1. Langmuir–Hinshelwood step cyclo[C(CH(CH$_{3}$)$_{2}$)CHCHC(CH$_{3}$)(O)CHCH](a) + O(a) → cyclo[C(CH(CH$_{3}$)$_{2}$)CHCC(CH$_{3}$)(O)CHCH](a) + OH(a) over Ru(10$\bar{1}$5): harmonic transition-state theory on rev-vdW-DF2 (remark: this method missed its lab check on barriers; a much lower path may exist) log10 of the forward rate constant in s⁻¹ (200 °C, per site at unit coverages) -4.4, log10 of the forward rate constant in s⁻¹ (300 °C, per site at unit coverages) -1.4, log10 of the forward rate constant in s⁻¹ (400 °C, per site at unit coverages) 0.7, log10 of the backward rate constant in s⁻¹ (300 °C, per site at unit coverages) 0.8
2. reaction Mo(CH3NCH2)(N(CH3)2)* → Mo(N(CH3)2)* + CH3NCH2* on Mo(110): harmonic transition-state theory on r2SCAN+rVV10//rev-vdW-DF2 (remark: the same calculation in rev-vdW-DF2 missed its lab check on barriers) log10 of the forward rate constant in s⁻¹ (200 °C) 2.1, log10 of the forward rate constant in s⁻¹ (300 °C) 4.0, log10 of the forward rate constant in s⁻¹ (400 °C) 5.4, log10 of the backward rate constant in s⁻¹ (300 °C, per site at unit coverages) 8.4